First-principles data

Crystal	Case	Functional	Remark	Bader charge of O (ground state) [e]	Bader charge of O (with the core hole, counting its charge) [e]	Adsorbate's gain of Bader electrons with the core hole (which overstates the charge transfer)
(101)-oriented α-cristobalite SiO2 with a single-silanol surface concentration of 4.9 × 10¹⁴ cm⁻²	O atom (in C6H19N3OTa; bonded to H and Ta; accepting 2 H bonds from O, donating an H bond to O) of the adsorbed product of the step O-Ta(NMe2)4* + H2O → O-Ta(NMe2)3(OH)* + HNMe2 (earlier: Ta(NMe2)5 binds at O-H and loses NMe2 as HNMe2), adsorption density 0.61 nm⁻²	r2SCAN on r2SCAN+rVV10 geometries	the product may have lower forms	-1.34	-0.84	0.15